| compound | symmetry | system | theory | remark | result | lab value |
|---|---|---|---|---|---|---|
| trigonal lanthanum scandate | P3m1 | - | PBEsol | - | minimum optical phonon frequency ω_min at the Γ point (imaginary modes negative) 139.3 cm-1 | - |
| WC-type molybdenum mononitride | P-6m2 | - | PBEsol | - | N(E) within ~0.2 eV of EF 0.533 states/eV per atom; mean Fermi velocity ⟨vF⟩ 6.388 10⁵ m/s | - |
| monoclinic ScInO3 | C2/m | - | SevenNet-0 (machine-learned potential) | - | bulk modulus K 133 GPa | - |
| Hf3BC2 | I4/mmm | at 16 GPa | optB88-vdW | - | calculated electronic band gap 0.0 eV | - |
| orthorhombic Ti2GaAl | Cmmm | - | PET-OMat-S (machine-learned potential) | without LO-TO splitting | maximum zone-center phonon frequency (no LO-TO splitting) 319 cm-1 | - |
| orthorhombic WMoN2 | Pmm2 | - | PET-OMAD-S (machine-learned potential) | - | bulk modulus K 342 GPa | - |
| rhombohedral ScInN2 | R-3m | ε_biax = +0.75% in the (0001) plane | AM05 | - | minimum optical phonon frequency ω_min at the Γ point (imaginary modes negative) 134.4 cm-1 | - |
| tetragonal Tl2Te5 | I4/m | - | PBE | doubtful | me* 0.14 mₑ | - |
| Be2SnSe6O | - | two-dimensional structure | PBE | - | mean nearest-neighbour distance 2.233 angstrom; thickness between the outermost atoms 3.391 angstrom; a-axis lattice constant 6.429 angstrom; average distance from the Be site to its first coordination shell 2.332 angstrom | - |
| columbite titania | - | +2.4% biaxial strain parallel to (010), zero out-of-plane strain | PBEsol | - | energy relative to the unstrained structure 17.70 meV/atom; mean in-plane stress σ∥ (positive = tensile) 11.66 GPa | - |
| ZrPt3Si3Ge | Pm | +2% biaxial strain in the (001) plane | PET-OMAD-S (machine-learned potential) | - | energy relative to the unstrained structure 8.348 meV/atom; mean in-plane stress σ∥ (positive = tensile) 4.054 GPa | - |
| trigonal magnesium germanium nitride | P3m1 | under 6 GPa | PBEsol | - | a-axis lattice constant 3.167 angstrom; length of lattice vector c 5.300 angstrom; crystal density 4.507 g/cc; mean nearest-neighbour distance 1.857 angstrom; first-shell N bond distance (max.) 2.103 angstrom; ΔV/V -3.867 % | MgGeN2 (Pna21) at ambient pressure: density = 4.41 g/cm³ (X-ray density, X-ray powder diffraction) |